Simulation summary

Compound & Space group & System & Functional & Remark & Result \\
\hline
Lu8Ge3RuO20 & P1 & - & r²SCAN & - & E$_{form}$ -3.00 eV atom⁻¹ \\
monoclinic ThPaSe$_{4}$ (0 0 1) surface & P2/m & - & r²SCAN+D4 & - & surface energy σ 0.10 J/m^2 \\
monoclinic Hf$_{4}$Nb$_{2}$Pt$_{6}$In$_{4}$SnSb & C2 & neutral V$_\text{In}$ & r²SCAN & - & ΔM$_{tot}$ per vacancy 0.00 μ_B \\
monoclinic Li$_{2}$Mn$_{2}$O$_{7}$ & C2/c & - & r²SCAN+rVV10 & - & E$_{form}$ -1.61 eV atom⁻¹ \\
β-Zn(OH)Cl & - & - & r²SCAN+rVV10 & - & atomic volume 13.3 A^3/atom \\
rhombohedral Sr$_{3}$LuInO$_{6}$ & R$\bar{3}$c & - & r²SCAN & - & crystal density 6.54 g cm⁻³; decomposition energy ΔE$_{d}$ (compound minus competing phases) 36 meV per atom; cohesive energy of the solid 5.57 eV atom⁻¹ \\
triclinic LiGeSeS & P$\bar{1}$ & - & HSE06 & - & computed E$_{g}$^dir 2.29 eV; computed band-gap energy (incl. SOC) 2.16 eV; crystal density 3.50 g cm⁻³; decomposition energy ΔE$_{d}$ (compound minus competing phases) 44 meV per atom \\
tetragonal ThAu$_{2}$InAl (1 1 2) surface & P4/nmm & - & r²SCAN & on (112), with the saddle 0.33 eV below the gas & r2SCAN NH$_{3}$(g) dissociative chemisorption barrier 0.00 eV \\